Computed values

DFT-r2SCAN gives SrSc2O4 [Cmcm] a mean atomic volume of 12.6 A^3/atom.

r²SCAN+U predicts that CrBF₆ [P-1, triclinic] has a calculated smallest direct band-gap energy Eg,dir of 3.63 eV.

DFT-r2SCAN gives Sc₃MoN₅ [Pnma, orthorhombic] a net magnetization of 0.00 Bohr magnetons per atom.

r²SCAN+U predicts that Sr₄NiO₅ [R-3m, rhombohedral] (remark: the magnetic order is undecided) has a net magnetization of 0.20 Bohr magnetons per atom.

DFT-r2SCAN gives PbZnO₃ [R-3, rhombohedral] a net magnetization of 0.00 Bohr magnetons per atom.

DFT-r2SCAN gives ThCuAsSe [P-3m1, trigonal] a mean atomic volume of 25.2 A^3/atom.

r²SCAN+U+rVV10 predicts that BiFe₃O₆ [Pbcm, orthorhombic] has a mean atomic volume of 11.2 A^3/atom.

DFT-r2SCAN predicts that CoAlO₃ [R32, rhombohedral] (spin polarisation off) has a calculated Eg of 1.84 eV.